Computed values

Q: What does transition-state theory on optB88-vdW//r²SCAN+rVV10 give for tricarbonyl(trimethylenemethane)ruthenium adsorbed on a full inhibitor layer of butylphosphonic acid (bound by BuPO3H2 + OH* → PC4H10O3* + H2O; 1.4 per nm²) on model native oxide of W: a-WO3, 4.1 OH nm⁻² (cell footprint 1.46 nm², gas pressure set to 10 Pa) (remark: not checked against measurements; one patch of a glass that a learned potential made; with estimated vibrations)?
A: The log10 of the equilibrium fractional coverage by the intact molecule, ignoring reactions (250 °C) is -5.2.

Task: estimate the transition-state theory on optB88-vdW//r²SCAN+rVV10 result for bis(tert-butylimido)bis(dimethylamido)molybdenum adsorbed on a full inhibitor layer of butylphosphonic acid (bound by BuPO3H2 + OH* → PC4H10O3* + H2O; 3.4 per nm²), less one molecule per cell, on OH-terminated amorphous SiO2 (4.1 OH nm⁻²) (cell footprint 1.45 nm², gas pressure set to 10 Pa) (remark: not checked against measurements; one patch of a glass that a learned potential made; the slab has a lower form; with estimated vibrations).
Answer: log10 of the equilibrium fractional coverage by the intact molecule, ignoring reactions (250 °C) -1.5

Q: What does transition-state theory on r²SCAN+rVV10 give for HfCl4 adsorbed on a full inhibitor layer of pyridine (bound by pyridine + H* → C5H6N*; 1.4 per nm²), less one molecule per cell, on OH-terminated amorphous TiO2 (4.1 OH nm⁻²) (cell footprint 1.46 nm², gas pressure set to 10 Pa) (remark: not checked against measurements; one patch of a glass that a learned potential made; with estimated vibrations)?
A: The log10 of the equilibrium fractional coverage by the intact molecule, ignoring reactions (250 °C) is 0.0.

Q: What does transition-state theory on optB88-vdW//r²SCAN+rVV10 give for WCl5 adsorbed on OH-terminated amorphous HfO2 (6.7 OH nm⁻²) (cell footprint 1.19 nm², gas pressure set to 10 Pa) (remark: not checked against measurements; includes a rearrangement of the surface; one patch of a glass that a learned potential made)?
A: The log10 of the equilibrium fractional coverage by the intact molecule, ignoring reactions (250 °C) is 0.0.

Task: estimate the transition-state theory on r²SCAN+rVV10 result for MoCl5 adsorbed on a full inhibitor layer of acetylacetone (enol) (bound by Hacac → C5H7O2* + ½ H2; 2.7 per nm²), less one molecule per cell, on pristine Cu(111) (cell footprint 1.48 nm², gas pressure set to 10 Pa) (remark: not checked against measurements; with estimated vibrations).
Answer: log10 of the equilibrium fractional coverage by the intact molecule, ignoring reactions (400 °C) 0.0

Q: What does transition-state theory on r²SCAN+rVV10 give for bis(2,4-dimethylpentadienyl)ruthenium adsorbed on a full inhibitor layer of acetic acid (bound by AcOH + NH2* → C2H3O2* + NH3; 4.3 per nm²), less one molecule per cell, on non-crystalline Si3N4 with 4.3 surface NH2 and 4.3 surface NH per square nanometer (cell footprint 1.16 nm², gas pressure set to 10 Pa) (remark: not checked against measurements; one patch of a glass that a learned potential made; the slab has a lower form; with estimated vibrations)?
A: The log10 of the equilibrium fractional coverage by the intact molecule, ignoring reactions (250 °C) is -7.3.

Task: estimate the transition-state theory on rev-vdW-DF2//r²SCAN+rVV10 result for Mo(C6H6)2 adsorbed on a full inhibitor layer of bis(dimethylamino)dimethylsilane (bound by SiMe2(NMe2)2 → SiC6H17N2* + ½ H2; 2.0 per nm²), less one molecule per cell, on bare Mo(110) (1.54 nm² cell, gas at 10 Pa) (remark: not checked against measurements; a structure isn't fully relaxed; its electronic state is in doubt; the inhibitors move aside, over an unknown barrier; with estimated vibrations).
Answer: log10 of the equilibrium fractional coverage by the intact molecule, ignoring reactions (250 °C) 0.0

Q: What does transition-state theory on optB88-vdW//r²SCAN+rVV10 give for pyridine adsorbed on Si(100)-(2×1):H with one H per dimer atom (cell footprint 1.18 nm², gas pressure set to 10 Pa) (remark: not checked against measurements)?
A: The log10 of the equilibrium fractional coverage by the intact molecule, ignoring reactions (250 °C) is -8.9.

Task: estimate the transition-state theory on optB88-vdW//r²SCAN+rVV10 result for dimethylbis(methylcyclopentadienyl)hafnium adsorbed on OH-terminated amorphous Al2O3 (7.2 OH nm⁻²) (cell footprint 2.22 nm², gas pressure set to 10 Pa) (remark: not checked against measurements; includes a surface proton's move; one patch of a glass that a learned potential made; the slab has a lower form).
Answer: log10 of the equilibrium fractional coverage by the intact molecule, ignoring reactions (250 °C) -3.5

Task: estimate the transition-state theory on r²SCAN+rVV10 result for tetrakis(tert-butoxo)hafnium adsorbed on a full inhibitor layer of butanethiol (bound by BuSH → C4H9* + S* + ½ H2; 2.7 per nm²), less one molecule per cell, on pristine W(110) (cell footprint 1.48 nm², gas pressure set to 10 Pa) (remark: not checked against measurements; with estimated vibrations).
Answer: log10 of the equilibrium fractional coverage by the intact molecule, ignoring reactions (250 °C) -5.9

Q: What does transition-state theory on r²SCAN+rVV10 give for (cyclopentadienyl)trimethoxohafnium adsorbed on a full inhibitor layer of acetic acid (bound by AcOH → C2H3O2* + ½ H2; 7.6 per nm²) on pristine Ru(0001) (cell footprint 1.57 nm², gas pressure set to 10 Pa) (remark: not checked against measurements; with estimated vibrations)?
A: The log10 of the equilibrium fractional coverage by the intact molecule, ignoring reactions (250 °C) is -10.0.

Task: estimate the transition-state theory on optB88-vdW//r²SCAN+rVV10 result for tricarbonyl(trimethylenemethane)ruthenium adsorbed on a full inhibitor layer of methanethiol (bound by MeSH → CH3S* + ½ H2; 6.2 per nm²), less one molecule per cell, on bare TiN(100) (1.78 nm² cell, gas at 10 Pa) (remark: not checked against measurements; with estimated vibrations).
Answer: log10 of the equilibrium fractional coverage by the intact molecule, ignoring reactions (250 °C) -10.4

Task: estimate the transition-state theory on ωB97M-V//r²SCAN+rVV10 result for tricarbonyl(trimethylenemethane)ruthenium adsorbed on a full inhibitor layer of butanal (bound by butanal + H* → C4H9O*; 3.0 per nm²) on hydroxylated monoclinic ZrO2(-111), with 4.5 bridging OH per nm² (1.33 nm² cell, gas at 10 Pa) (remark: not checked against measurements; with estimated vibrations).
Answer: log10 of the equilibrium fractional coverage by the intact molecule, ignoring reactions (250 °C) -8.0

Task: estimate the transition-state theory on HSE06-D3(BJ)//r²SCAN+rVV10 result for methoxo(methyl)bis(methylcyclopentadienyl)hafnium adsorbed on Cu2O(100) with 5.6 bridging OH/nm² (model of native copper oxide) (cell footprint 1.43 nm², gas pressure set to 10 Pa) (remark: not checked against measurements).
Answer: log10 of the equilibrium fractional coverage by the intact molecule, ignoring reactions (250 °C) -3.6

Q: What does transition-state theory on rev-vdW-DF2//r²SCAN+rVV10 give for Mo(CO)6 adsorbed on H-terminated Si0.5Ge0.5(100)-(2×1) (one H per dimer atom) (cell footprint 1.22 nm², gas pressure set to 10 Pa) (remark: not checked against measurements; one random arrangement of the alloy)?
A: The log10 of the equilibrium fractional coverage by the intact molecule, ignoring reactions (250 °C) is -10.1.

Q: What does transition-state theory on optB88-vdW//r²SCAN+rVV10 give for MoF6 adsorbed on clean C54-TiSi2(001) (cell footprint 1.57 nm², gas pressure set to 10 Pa) (remark: not checked against measurements; a lower, reacted state exists; includes a rearrangement of the surface; the adsorbed molecule has a nearly broken bond; the slab has a lower form)?
A: The log10 of the equilibrium fractional coverage by the intact molecule, ignoring reactions (250 °C) is 0.0.